## CdSiSb$_{2}$ (P3m1)
PET-MAD-S 1.6 (machine-learned potential) results
V/N: 31.1 Å³/atom

## zirconium oxide (ZrO$_{2}$) (P4$_{2}$/nmc)
PBE results
calculated E$_{g}$^dir: 4.156 eV
experiment: ZrO2 (tetragonal, P42/nmc): smallest direct gap 5.87 eV (film, nanostructure, 5 nm layers in Al2O3 nanolaminate, Al2O3 absorption subtracted, optical transmission and reflection)

## gallium germanide (GaGe$_{3}$) (Fm-3m)
LDA results
remark: doubtful
D(E) averaged from about 0.2 eV below to about 0.2 eV above E$_{F}$: 0.548 states/eV per atom
average v$_{F}$: 10.27 10⁵ m/s

## Al$_{3}$P$_{2}$As (Imm2)
PBEsol results
polycrystalline longitudinal sound velocity: 7.019 km s⁻¹
aggregate shear-wave velocity V$_{S}$: 3.918 km s⁻¹
Debye temperature Θ$_{D}$ from the average sound velocity: 469.1 K

## InScAl2O6 (P21/c), +1% biaxial strain in the (001) plane, other dimensions held
PET-MAD-S 1.6 (machine-learned potential) results
strain energy: 2.347 meV atom⁻¹
average of the two in-plane principal stresses (tension taken as positive): 3.346 GPa

## AuSiAs (F-43m), on the lattice of NiSiAs
MACE-MPA-0 (machine-learned potential) results
remark: without LO-TO splitting
ω$_{max}$(Γ): 304 1/cm

## In$_{3}$GaPAs$_{3}$ (Pmm2), -3% biaxial strain in the (001) plane, other dimensions held
PBEsol results
remark: doubtful: the gap is so narrow that the bands may be inverted
electron band mass: 0.02 mₑ

## WMoO4 (P2/c), on the lattice of WTiO4
PBEsol results
D(E) averaged from about 0.4 eV below to about 0.4 eV above E$_{F}$: 0.386 states/eV per atom

## niobium phosphide (NbP) (I4$_{1}$md)
revPBE results
lowest Γ-point phonon frequency excluding acoustic modes (imaginary reported as negative): 178.3 1/cm

## intermetallic BaAl$_{4}$ (I4/mmm), +3% biaxial strain in the (001) plane
PBE results
D(E) averaged from about 0.2 eV below to about 0.2 eV above E$_{F}$: 0.311 states/eV per atom
strain energy: 11.61 meV atom⁻¹
average of the two in-plane principal stresses (tension taken as positive): 2.393 GPa

## AgSn2As2 (R-3m)
LDA results
lowest Γ-point phonon frequency excluding acoustic modes (imaginary reported as negative): 60.76 1/cm

## intermetallic Ta$_{2}$MoZn (Fm-3m)
PET-OMAD-S (machine-learned potential) results
remark: without LO-TO splitting
ω$_{max}$(Γ): 208 1/cm

## BaCaNb2O6 (P4/mmm), +1.5% biaxial strain in the (110) plane
revPBE results
calculated energy band gap: 0.00 eV

## La4FeRu3Si4 (I-42m)
PBEsol results
D(E) averaged from about 0.4 eV below to about 0.4 eV above E$_{F}$: 0.705 states/eV per atom
VRH shear modulus G: 41.63 GPa
aggregate Young's modulus Y (VRH): 105.6 GPa
elastic stiffness c11: 231.6 GPa
elastic stiffness c12: 32.73 GPa
elastic stiffness c13: 38.12 GPa

## CoCuSn2 (Pmn21)
PET-OMat-S (machine-learned potential) results
lowest Γ-point phonon frequency excluding acoustic modes (imaginary reported as negative): 65.19 1/cm

## copper indium gallium oxide (Cu$_{4}$InGa$_{3}$O$_{8}$) (P-3m1), +1% biaxial strain in the (10-10) plane
SevenNet-l3i5 (machine-learned potential) results
V/N: 12.2 Å³/atom